ordered In0.5Al0.5N [P3m1, No. 156]; GW (G₀W₀@r2SCAN); calculated E_g 2.16 eV [measured: In0.5Al0.5N (alloy, wurtzite, P63mc): optical gap 2.56 eV (film, sputtered on sapphire, degenerate n-type 10^20-10^21 cm-3, Burstein-Moss shifted)]